Computed values

Q: What does r²SCAN+rVV10 give for a bilayer of WSiGeN4 (N-Si-N-W-N-Ge-N from the bottom) on WSiGeN4 (N-Ge-N-W-N-Si-N from the bottom) in AbBcBbA BcCaCcB stacking (sites labeled bottom to top, uppercase for anions and lowercase for cations) (remark: not checked against measurements)?
A: The interlayer spacing between the facing atomic planes is 2.998 Å, the electrostatic potential step (vacuum above minus below) is 157.6 mV, the interlayer shear mode of rigid layers is 15.2 cm-1, the interlayer breathing mode of rigid layers is 26.3 cm-1, the mean electrostatic potential at the upper layer's atoms minus the lower's is 153.5 mV and the electron transfer from the lower layer to the upper is -3.21 ×10¹² cm⁻².

Q: What does optB86b-vdW give for a bilayer of GaSe-type In2SeTe (Se-In-In-Te from the bottom) in AbbA BccB stacking (sites labeled bottom to top, uppercase for anions and lowercase for cations) (remark: not checked against measurements; sensitive to the choice of valence shells)?
A: The interlayer spacing between the facing atomic planes is 3.085 Å.